With PBEsol on HSE06 geometries, we obtain for interstitial Cr in diamond cubic elemental silicon (Fd3̄m) (charge +1, spin 5/2, about Td symmetry, nucleus: Si with 4 Si at 2.35 to 2.36 Å, 4.53 Å from the atom with the most spin, mean of 12 alike) (remark: the isotropic part lacks core polarization) a ²⁹Si Fermi contact term of -3.14 MHz and an anisotropic HF interaction constant b for ²⁹Si (defined by A∥ = a + 2b) of -0.17 MHz.
Calculations on a Fe-for-Si substitution in 4H-carborundum (P6₃mc) (4H polytype, charge -2, spin 2, on the hexagonal site of Si, about Cs symmetry, nucleus: Si with 4 C at 1.82 to 1.91 Å, 3.07 Å from the atom with the most spin, mean of 2 alike, the higher in isotropic coupling's size of 2 such) with r²SCAN on HSE06 geometries (remark: sensitive to the k-mesh; the isotropic part lacks core polarization) yield a ²⁹Si Fermi contact term of -5.15 MHz and an anisotropic HF interaction constant b for ²⁹Si (defined by A∥ = a + 2b) of -0.59 MHz.